DFT results

| Compound | System | Theory | Remark | ω_harm (lowest mode of the band) [cm⁻¹] | Upper end of the band's harmonic frequency range [cm⁻¹] |
|---|---|---|---|---|---|
| Q³ α-cristobalite SiO₂(101) surface (4.9 SiOH nm⁻²) | band of the umbrella of CH3 bonded to N (6 modes per cell) at the reacting site after the step Al-O-H* + Hf(NMe2)4 → Al-O-Hf(NMe2)3* + HNMe2 (earlier: AlMe3 monomer binds at O-H and loses Me as CH4, then H2O replaces the grafted group's Me with OH, releasing CH4 (twice)), cell covering 1.6 square nanometres | r²SCAN+rVV10 | such values missed their lab check in r2SCAN+rVV10; the product may have lower forms | 1425 | 1456 |